Computed values

r2SCAN meta-GGA run on SnSb2Te4 (space group R-3m), +2.4% (0001) biaxial strain finished: calculated minimum direct band gap = 0.291 eV
DFT (PBEsol) run on ordered Zn0.5Cd0.5CN2 (space group R-3m), m/n superlattice, m = 1, n = 1 finished: mean atomic volume = 11.8 Å^3/atom
PBEsol+DMFT run on Cu3Au-type TiIr3 finished: largest lasting magnetic moment of any d shell in the paramagnetic regime = 0.075 Bohr magnetons, max. d-shell μ_inst = 1.565 Bohr magnetons, quasiparticle mass enhancement 1/Z = 1.015
HISS run on ordered Ba0.5Sr0.5GaAl (space group P4mm) finished: calculated energy band gap = 0.00 eV
r2SCAN meta-GGA run on Cs2CdS2 (space group Ibam), (010) biaxial strain, ε∥ = +1.6%, ε⊥ = 0 (remark: without LO-TO splitting) finished: highest-frequency Γ mode without LO–TO splitting = 261 cm-1
SevenNet-0 (machine-learned potential) run on InGa5P5Sb (space group P3m1) (remark: without LO-TO splitting) finished: highest-frequency Γ mode without LO–TO splitting = 336 cm-1
mTASK run on CdZn4O5 (space group I-4m2) finished: hole effective mass (harmonic mean over directions) = 0.611 m_0
r2SCAN meta-GGA run on ordered In0.2Al0.8P (space group R3m) finished: density ρ = 2.913 g/cm³, average distance from each atom to its closest neighbor = 2.382 Å, lattice parameter a = 3.931 Å, c-axis lattice parameter = 48.25 Å, average distance from the P site to its 4 nearest neighbors = 2.410 Å
EAM (force field) run on L12 Cu3Ag (space group Pm-3m) (remark: without LO-TO splitting) finished: highest-frequency Γ mode without LO–TO splitting = 226 cm-1
RPA@r2SCAN run on B3 magnesium monoxide finished: ΔE relative to P63/mmc = 88.83 meV per atom
DFT (PBEsol) run on Mg3Ru (space group P6_3/mmc) finished: second-order elastic constant C33 = 165.0 GPa, second-order elastic constant C44 = 37.71 GPa, νH = 0.308, longitudinal acoustic velocity (polycrystalline average) = 5.381 km/s, transverse wave speed cT in a polycrystalline solid = 2.833 km/s, Debye characteristic temperature from elastic data = 365.1 K
DFT (PBEsol) run on ordered Sc0.5In0.5N (space group P3m1), at 8 GPa finished: lowest zone-centre optic mode frequency (negative when imaginary) = 130.4 cm-1, directionally averaged lattice thermal conductivity κL at 300 K = 41.10 W/(m K), phonon thermal conductivity κph in the plane normal to c at 300 K = 45.33 W/(m K), c-axis lattice thermal conductivity at 300 K = 32.66 W/(m K), isotropic average of the lattice thermal conductivity tensor at 300 K in the absence of isotopic disorder = 41.23 W/(m K)